Computed values

BaZrIr4Al3 in P4/mmm; r2SCAN meta-GGA; ΔHf -0.75 eV/atom
FH5In3O8Tl in Pmn21, orthorhombic; DD-RSH-CAM; calculated Eg (DD-RSH-CAM) 3.95 eV
C3Hf2Nb in P63mc, hexagonal; r2SCAN meta-GGA; mean atomic volume 12.0 Å³ per atom
Bi2O2Te(1 1 2) slab in I4/mmm, tetragonal; r²SCAN+D4; ionization potential (IP) 4.71 eV